* 4H-silicon carbide, phosphorus–phosphorus defect pair (P_C–P_Si), 4H polytype, charge +1, spin 1/2, on the hexagonal site of C and the quasi-cubic site of Si, about Cs symmetry, nucleus: C with 1 P at 1.80 Å and 3 Si at 1.90 to 1.91 Å, 1.8 Å from the atom with the most spin: HSE06 (remark: this charge is never the stable one) ¹³C Fermi contact term a 63.7 MHz, dipolar part of the ¹³C hyperfine interaction, (A∥ − A_iso)/2 1.29 MHz, net spin within the atom's Voronoi cell 0.035 electrons, spin-up minus spin-down s occupation in the atom's PAW sphere 0.008 electrons, site-projected net spin of p character (PAW sphere) 0.003 electrons